When the reaction NH3* → NH2* + H* on Mo(110) precovered with 1.7 (CH3)3CN per nm² (1.75 nm² cell) is calculated with optB88-vdW//rev-vdW-DF2 (remark: the same calculation in rev-vdW-DF2 missed its lab check on clean surfaces' barriers; any barrier to entering the layer is left out), the transition-state energy relative to the gas-phase reactant is -0.30 eV. We ran a mean-field microkinetic model on RPBE//rev-vdW-DF2 (worse than guessing on published processes) on Rh growth on the Rh(111) surface by thermal ALD with Rh(EtCp)(cod)/(CH3)3CNH2 cycles (doses: 10 Pa for 2 s then 100 Pa for 10 s, with 5 s purges, cod: 1,5-cyclooctadiene) (remark: this model missed its lab check; the model has no sink for the precursor's carbon, so any that stays limits growth; no growth of Rh; that may be false, as this functional puts deposition too far uphill) and found that its net areal density of Rh atoms added per cycle at 100 °C is 0.00 atoms/nm², its net areal density of Rh atoms added per cycle at 200 °C is 0.00 atoms/nm² and its net areal density of Rh atoms added per cycle at 300 °C is 0.00 atoms/nm². We ran r2SCAN with HSE06 band edges on interstitial Cr in wurtzite AlN in P63mc (remark: a lower state may be missing; less sure for a partly filled d or f shell; an unsure finite-size correction; the host's gap may be too narrow) and found that its transition level ε(2+/3+) measured from the VBM is 2.00 eV, its transition level ε(2+/3+) measured down from the CBM is 3.60 eV, its transition level ε(+/2+) measured from the VBM is 2.89 eV and its transition level ε(+/2+) measured down from the CBM is 2.70 eV. We ran RPBE//r2SCAN+rVV10 on the reaction Hf(NEtMe)4 → Hf(NEtMe)3* + NEtMe* (Hf(NEtMe)4 = tetrakis(ethylmethylamido)hafnium) on bare TiN(100) (1.16 nm² cell) (remark: r2SCAN+rVV10 missed its lab check on barriers; crowded by its periodic images) and found that its activation barrier from the adsorbed state is 1.25 eV and its apparent activation energy relative to the separated reactants is 2.64 eV. When the gas-phase reaction Al(CH3)3 + cyclo[OSiH2OSiH2] → Al(OSiH2OSiH2CH3)(CH3)2 (second reactant: a molecular model of a siloxane ring of two Si; surface modeled: silica) is calculated with CCSD(T)//ωB97X-D3(BJ) (remark: not checked against measurements; the new group bends back onto the metal, which a surface may not allow), the ΔH of reaction at 298 K is -197.8 kJ mol⁻¹. When 3C-SiC (F-43m) at a substitutional N doping level of 7.6×10²⁰/cm³ (1.56% of C sites) (periodic array of neutral dopants, at the undoped r2SCAN lattice, no spin-orbit coupling) is calculated with r2SCAN (remark: the same calculation in HSE06 missed its lab check), the calculated ΔE_g on doping (host-like band edges) is -0.013 eV. We ran HSE06 on F on O's site in amorphous In-Zn oxide (In:Zn = 1:5) (at an O site originally bonded to Zn at 1.98 Å, Zn at 2.01 Å, In at 2.16 Å, In at 2.23 Å) (remark: a learned potential made the glass; not checked against measurements; one site in one model; in a larger cell the conduction band may take its electrons) and found that its transition level ε(-/+) measured down from the CBM is -0.91 eV. We ran ωB97M-V//ωB97X-D3(BJ) on the gas-phase dissociative electron attachment e⁻ + SiCl2I2 → SiClI2 + Cl⁻ (remark: not checked against measurements) and found that its reaction threshold energy from thermochemistry at 0 K is 0.89 eV. We ran r2SCAN on r2SCAN+rVV10 geometries on a surface Al atom (bonded to H and 3 O; 0.6 Å above the adsorbate-free surface's top heavy atom) beside reacted AlHMe2 (split into CH3Al (on O), H (on Al) and CH3 (on Al)) on bare α-Al2O3(0001) (coverage 0.73 per nm²) (remark: other products may be lower) and found that its ground-state partial charge on Al from Bader analysis is 2.41 e and its Bader charge on Al in the core-hole state, including the charge of the hole is 2.74 e. We ran PBEsol on anatase-type TiO2 containing 2 interstitial H and 2 Ti-site Al for every 8 formula units (lowest arrangement found, stress-free, space group P21) (remark: not checked against measurements) and found that its lowest optical phonon frequency at q = 0 (26-atom cell, no non-analytic correction) is 73 cm⁻¹ and its max. optical phonon freq. at Γ (26-atom cell, no NAC) is 3001 cm⁻¹. When the reaction MoO2Cl2 → MoO2Cl* + Cl* at a full inhibitor layer of butanethiol (bound by BuSH + OH* → C4H9S* + H2O; 5.2 per nm²) on amorphous InGaZnO4 with 6.9 OH per nm² (1.16 nm² cell, gas at 10 Pa) is calculated with transition-state theory on r2SCAN+rVV10 (remark: not checked against measurements; an unconfirmed saddle; one patch of a glass that a learned potential made; the slab has a lower form; with estimated vibrations), the log10(A / s⁻¹) for the reaction from the adsorbed state at 400 °C is 12.7 and the decadic logarithm of the rate coefficient in s⁻¹ for reaction out of the adsorbed state at 400 °C is 8.3. When ZrCu5 in F-43m (r2SCAN structure) is calculated with r2SCAN + Boltzmann transport with a constant relaxation time (remark: this method missed its lab check on Hall coefficients for a constant mean free path; the mean Hall coefficient's sign depends on the scattering that is assumed), the ordinary R_H (295 K, B → 0) is -0.575 ×10⁻¹⁰ m³/C. When an ordered monolayer of the phosphonic acid C6H7O3P (R-PO(OH)2 → RPO3* + H2, R = phenyl) on bare Cu(100) (4.51 molecules per nm², 2 per cell) is calculated with rev-vdW-DF2 (remark: this kind of calculation missed its lab check; such tilts were far too large), the avg. tail tilt vs. surface normal is 12 degrees. We ran ωB97M-V without VV10//ωB97X-D3(BJ) on gaseous RhBr (name: rhodium monobromide) and found that its μ is 5.43 D. When the gas-phase protolysis CoCp(CO)2 + CH3OH → Co(CH3O)(CO)2 + CpH is calculated with r2SCAN-D4//ωB97X-D3(BJ) (remark: the same calculation in ωB97M-V missed its lab check on activation energies; the saddle lies below the separated products), the ΔH‡(298 K) relative to separated reactants on the singlet surface is 135.1 kJ mol⁻¹. We ran rev-vdW-DF2 on C2H5 adsorbed on Si-terminated IrSi(011) (axes b < a < c) (remark: this method missed its lab check) and found that its ΔE_f [CH4(g)/H2(g) reference] is 0.37 eV. We ran HSE06 on r2SCAN geometries on an O atom (bonded to 2 In and 1 Zn; 2.77 Å from the defect) at an O vacancy holding one H (charge -1; as H on metal; the missing O was bonded to 3 In and 1 Zn; nearest metals Zn at 1.7 Å, In at 2.1 Å, In at 2.4 Å, In at 2.5 Å and In at 3.5 Å) in amorphous 3:1:2 indium-gallium-zinc oxide (remark: such values missed their lab check; a learned potential made the glass; it may ionize in a larger cell; metals trap two of the electrons, and in HSE06 such forms are almost never as stable as charge +1) and found that its ¹⁷O QCC (C_Q) is 5.97 MHz. We ran PBEsol on r2SCAN+rVV10 geometries on (In, Cl) co-doped rutile TiO2 with 2 In replacing Ti and 2 Cl replacing O in 8 formula units (lowest arrangement found, stress-free, space group Imma, the ideal rutile cell's axes a ≤ b) (remark: this method missed its lab check) and found that its electronic contribution to the permittivity along a is 6.17, its ε^∞_bb is 6.17 and its cc component of the high-frequency dielectric tensor ε_∞ is 6.78. When N2(ads) on Ru(0001) is calculated with optB88-vdW//rev-vdW-DF2 (remark: the same calculation in rev-vdW-DF2 missed its lab check), the ΔE_ads (negative for stable adsorption) is -0.73 eV and the ΔE_f [NH3(g)/H2(g) reference] is 0.82 eV. We ran r2SCAN with semicore states on an O atom (bonded to 1 In, 1 Ga and 2 Zn at 1.88 to 2.31 Å) in amorphous In-Ga-Zn oxide (In:Ga:Zn = 1:1:2) (defect-free, quenched sample 6) (remark: such values missed their lab check; a learned potential made the glass; the sign means little, as η is near 1) and found that its ¹⁷O QCC (C_Q) is -1.88 MHz. We ran r2SCAN+rVV10 on the ligand transfer F* + AlCl(CH3)2 → Cl* + AlF(CH3)2, which hands Cl to a top Hf atom (originally bonded to 5 F and 3 O) on m-HfO2(-111) fluorinated to 18.3 F per nm² (1.31 nm² cell) (remark: the starting site has a lower form; the surface is metastable, as it has a lower form) and found that its ZPE(TS) − ZPE(adsorbed state) is -0.01 eV, its ZPE correction to the transition-state energy (vs. separated reactants) is 0.05 eV and its zero-point correction to the adsorption energy before reaction is 0.06 eV. When the aqueous conversion of [Ti(C3H4O3)(OH)2(H2O)2] (distorted octahedral, singlet, ligand bound by 1 alcohol O and 1 carboxyl O) to [Ti(C3H5O3)(OH)3] (trigonal bipyramidal, singlet, ligand bound by 1 alcohol OH and 1 carboxyl O, protonated at coordinated alcohol O) (balanced by liquid water; ligand, in any protonation state: L-lactate) is calculated with ωB97M-V/SMD//B3LYP-D4 with no outer waters (remark: not checked against measurements), the standard Gibbs free energy change at 25 °C is 9.5 kJ mol⁻¹. When the reaction Hdmap* → dmap* + H* on Si-terminated NiSi2(111) (Hdmap: 1-dimethylamino-2-propanol, dmap: 1-dimethylamino-2-propoxide) is calculated with RPBE//rev-vdW-DF2 (remark: not checked against measurements), the surface reaction energy ΔE, each adsorbate in its own cell is -0.86 eV. When C on O's site in bixbyite In2O3 in Ia-3 (charge +4, C relaxed off the site, like an interstitial beside a vacancy, no free-carrier scattering, 1e20 defects/cm³) is calculated with PBEsol (partly with r2SCAN force constants) + T-matrix and Boltzmann transport (remark: the same calculation in r2SCAN missed its lab check on dopants that give free carriers; the defect's scattering is probably a little low; the change in the bonds probably reaches beyond the atoms calculated; rough, as an atom is too loosely held to be harmonic), the lattice thermal conductivity at 300 K with a boundary scattering length of 20 nm is 2.78 W m-1 K-1, the lattice thermal conductivity at 300 K with a boundary scattering length of 100 nm is 4.05 W m-1 K-1 and the lattice thermal conductivity at 300 K with a boundary scattering length of 1000 nm is 6.35 W m-1 K-1.